DFT-LDA gives the (100) face of tetragonal CeRh2Ge2 (cerium rhodium germanide) in I4/mmm, no. 139 (4.1 Å slab) (remark: doubtful) a magnetic moment per atom of 0.07 μB/atom.

DFT-LDA predicts that a neutral vacancy on the Mg sublattice in trigonal MgZn2O3 (magnesium zinc oxide) in P-3m1, no. 164 (supercell of 24 atoms) (remark: doubtful) has a total magnetization of the cell of 0.343 Bohr magnetons and a maximum local spin moment of 0.046 Bohr magnetons.

HSEsol gives a tetragonal silver tantalate(101) slab (9.6 Å slab) a valence band maximum below the vacuum level of 7.22 eV.

GGA-PBEsol gives a neutral vacancy on the Fe sublattice (next to 4 Co and 10 Fe) in tetragonal intermetallic Fe9Co2Pt in P4/mmm, no. 123 (relative to the pure elements, supercell of 24 atoms) a defect formation energy of 2.42 eV.

r²SCAN+D4 predicts that triclinic Ba9In4N (barium indium nitride) in P-1, no. 2 has a density of states within about 0.4 eV of the Fermi energy of 0.957 states/eV per atom.

r²SCAN+rVV10 predicts that an atomically thin sheet of monoclinic tritin tetraoxide (Sn3O4) in P2_1/c, no. 14 (2-layer) has a harmonic average of the effective mass of holes over crystal directions of 0.762 m_e.

r²SCAN+rVV10 predicts that Cr substituting for V in Cs2VF6 in Fm-3m (1 in 4) (remark: doubtful: the run may have ended in a false, metastable or unconverged electronic or spin state) has a substitution energy of 0.61 eV.

PET-MAD-S 1.6+D3(BJ) (machine-learned potential) predicts that CdZn2SSe2 in I-4m2 has an atomic volume of 23.1 A^3/atom.